Calculated properties

Compound, Theory, Remark, Reaction energy (each species adsorbed separately) [eV]
formation of Mo(NH)I3* and HI* from Mo(NH)I4* and H* on the (001) facet of β-Mo2N terminated by both molybdenum and nitrogen, r²SCAN+rVV10//rev-vdW-DF2, "this method puts whole depositions too far uphill; a pose with a barely broken bond is lower; close to its periodic image, so may depend on the cell's size; the program warned about an electronic state", 1.15